Computed values

Calculations on LaCl₂(H₂O)₇+ = LaCl₂(OH)(H₂O)₄ + 2 H₂O + H+ (aqueous) with PBE0-D3(BJ)/SMD//B3LYP-D4 with 12 explicit outer waters (remark: the same calculation in ωB97M-V/SMD missed its lab check; the method's mean absolute error on like measurements is 2.2 log units; a species often fell apart among outer waters) yield an acidity constant pK_a at 25 °C of 6.4.